Computed values

monoclinic Te4S2 (space group C2/m) by r2SCAN+rVV10 → formation enthalpy 0.07 eV atom⁻¹
V3Mn2C4 (space group P-3m1), (0001) surface by DFT (r2SCAN) → work function φ 4.45 eV
orthorhombic Sc3InSe6 (space group Fdd2) by r2SCAN+rVV10 → formation enthalpy -1.61 eV atom⁻¹
α-sodium monouranate by r2SCANh → total magnetic moment per atom 0.00 Bohr magnetons per atom
Mg4In14Sb17 (space group Cm) by r2SCAN+rVV10 → ρ 5.29 g/cm^3, energy relative to the most stable decomposition products 28 meV/atom, E_coh 2.84 eV atom⁻¹, DOS(EF) 0.19 per eV per atom
perovskite strontium chromite, bands: r2scan, kelvin: 600 by r2SCAN+DMFT on the frontier bands at 600 K → instantaneous local magnetic moment along one axis from DMFT on the frontier bands 1.95 Bohr magnetons
BeSn2N2 (space group Pm) by r2SCAN+rVV10 → ρ 6.44 g/cm^3, energy relative to the most stable decomposition products 51 meV/atom, E_coh 4.46 eV atom⁻¹, DOS(EF) 0.09 per eV per atom
CoNi2Ge2 (space group Pnma) by DFT (r2SCAN) → ρ 8.63 g/cm^3, energy relative to the most stable decomposition products 11 meV/atom, E_coh 4.56 eV atom⁻¹, DOS(EF) 0.41 per eV per atom
Mg3FeInN4 (space group P-42m) by DFT (r2SCAN) → formation enthalpy -0.30 eV atom⁻¹
monoclinic Cr7N (space group C2/m) by DFT (r2SCAN) → calculated bandgap energy 0.00 eV
monoclinic HgBe3O4 (space group P21) by r2SCAN+rVV10 → cell volume per atom 9.3 Å3/atom
NaGaCr4S8 (space group F-43m) by DFT (r2SCAN) → cell volume per atom 18.9 Å3/atom
spherocobaltite (cobalt carbonate) by r2SCAN+U → largest local moment 2.64 Bohr magnetons, spontaneous magnetization 0.00 T, energy advantage of parallel spin alignment over the best alternative arrangement -6 meV per magnetic atom [experiment: saturation magnetisation 0.0603 T (in the basal plane, spontaneous weak ferromagnetic moment of canted antiferromagnet, not sublattice saturation)]
rhombohedral Ba6Si (space group R-3) by DFT (r2SCAN) (remark: the magnetic order is undecided) → total magnetic moment per atom 0.25 Bohr magnetons per atom
trigonal ScIn3O3 (space group P-3m1) by DFT (r2SCAN) → ρ 6.24 g/cm^3, energy relative to the most stable decomposition products 63 meV/atom, E_coh 4.80 eV atom⁻¹, DOS(EF) 0.16 per eV per atom
tetragonal La5Cu4GaAl15 (space group I4) by DFT (r2SCAN) → calculated bandgap energy 0.00 eV
tetragonal Cr2Mn3H5 (space group P4/m) by DFT (r2SCAN) → cell volume per atom 7.1 Å3/atom
tetragonal Sr8Co3Ga4CrAs4O12 (space group P-42m) by DFT (r2SCAN) → total magnetic moment per atom 0.00 Bohr magnetons per atom
tetragonal TiTa2O6 (space group P42/mnm) by r2SCAN+U+rVV10 → formation enthalpy -3.12 eV atom⁻¹
orthorhombic Li6TiSi (space group Pmmn) by DFT (r2SCAN) → ρ 1.27 g/cm^3, energy relative to the most stable decomposition products 50 meV/atom, E_coh 2.52 eV atom⁻¹, DOS(EF) 0.43 per eV per atom
orthorhombic LaHfFe2 (space group Pmm2) by DFT (r2SCAN) → cell volume per atom 20.6 Å3/atom
BaLaMnF7 (space group P21/c) by r2SCAN+U → ρ 5.30 g/cm^3, energy relative to the most stable decomposition products 17 meV/atom
tetragonal iron(II) sulfide by r2SCAN+rVV10 → formation enthalpy -0.53 eV atom⁻¹ [experiment: FeS (pyrrhotite-α): formation enthalpy -100 kJ/mol (298 K)]
orthorhombic TlCu3Ti2S5 (space group Cmcm) by DFT (r2SCAN) → largest local moment 0.77 Bohr magnetons, spontaneous magnetization 0.00 T, energy advantage of parallel spin alignment over the best alternative arrangement -14 meV per magnetic atom